Computed values

| compound | system | theory | remark | binding energy Eb of the zirconium 3d5/2 level with respect to the vacuum level on a scale anchored to one measured peak [eV] |
|---|---|---|---|---|
| hydroxylated (-111) face of monoclinic-phase ZrO2 bearing 4.5 bridging OH groups per square nanometer | surface Zr atom (bonded to 7 O; 1.2 Å below the surface's top heavy atom; one of 3 alike) | PBEsol ΔSCF on r2SCAN+rVV10 geometries | its lab check passed, but had no case like this; its calibration, in a metal, may not carry over; less sure for a transition metal in a compound | 186.21 |